Computed values

formula  symmetry  system  functional  result
rhodochrosite (manganese carbonate)  -  -0.5% axial strain in the [11-20] direction  PET-OMat-S (machine-learned potential)  E$_{strain}$ 0.137 meV atom⁻¹; applied uniaxial stress (σ > 0 for tension) -0.822 GPa
WO3  Pm-3m  -2% uniaxial strain along [001]  rev-vdW-DF2  E$_{strain}$ 11.50 meV atom⁻¹; applied uniaxial stress (σ > 0 for tension) -13.86 GPa
ordered Sn$_{0.3125}$Ge$_{0.6875}$  No. 6  under biaxial strain of +1.6% in the (001) plane  GFN1-xTB (tight binding)  E$_{strain}$ 4.016 meV atom⁻¹; average in-plane stress (tensile positive) 1.484 GPa
AlAs  -  ε = +4.5% along [001], all other strain components zero  GFN1-xTB (tight binding)  E$_{strain}$ 11.88 meV atom⁻¹; applied uniaxial stress (σ > 0 for tension) 3.835 GPa
h-BN  No. 194  -0.8% axial strain in the [11$\bar{2}$0] direction  rev-vdW-DF2  E$_{strain}$ 1.568 meV atom⁻¹; applied uniaxial stress (σ > 0 for tension) -6.824 GPa
rock-salt SnTe  -  under biaxial strain of +1% in the (110) plane  revPBE  E$_{strain}$ 1.623 meV atom⁻¹; average in-plane stress (tensile positive) 0.765 GPa
ordered In$_{0.75}$Ga$_{0.25}$Se  No. 156  under biaxial strain of +1% in the (0001) plane  PBE+D3(BJ)  E$_{strain}$ 1.163 meV atom⁻¹; average in-plane stress (tensile positive) 0.796 GPa
cubic BaTiO$_3$  No. 221  +0.5% axial strain in the [110] direction  vdW-DF-cx  E$_{strain}$ 0.288 meV atom⁻¹; applied uniaxial stress (σ > 0 for tension) 1.450 GPa
orthorhombic NiGe  Pnma  -1% biaxial strain in the (010) plane  MACE-MPA-0 (machine-learned potential)  E$_{strain}$ 0.935 meV atom⁻¹; average in-plane stress (tensile positive) -1.078 GPa
VNbCN  No. 123  under biaxial strain of +1.2% in the (001) plane  PET-OMAD-S (machine-learned potential)  E$_{strain}$ 5.673 meV atom⁻¹; average in-plane stress (tensile positive) 7.585 GPa
niggliite (PtSn)  -  -1% axial strain in the [11$\bar{2}$0] direction  MACE-MPA-0 (machine-learned potential)  E$_{strain}$ 0.491 meV atom⁻¹; applied uniaxial stress (σ > 0 for tension) -0.740 GPa
HfGeW2O10  Pmm2  -3% biaxial strain in the (001) plane, other dimensions held  SevenNet-l3i5 (machine-learned potential)  E$_{strain}$ 36.40 meV atom⁻¹; average in-plane stress (tensile positive) -15.26 GPa